Calculated properties

With the RPA on formation and cohesion (on PBEsol's orbitals), we obtain for TiP-type ZrAs (remark: from hcp Zr and grey As) a RPA-calculated E_form of -1.26 eV per atom.
With DFT-r2SCAN, we obtain for IrB2 (P6_3/mmc, no. 194) a total magnetic moment per atom of 0.00 Bohr magnetons per atom.
With DFT-HSE06, we obtain for K35F39 (P-1, no. 2) a computed lowest direct bandgap of 3.10 eV.
Calculations on RbInCrSe3 (C2/m) with r²SCAN+rVV10 yield a total magnetic moment per atom of 0.00 Bohr magnetons per atom.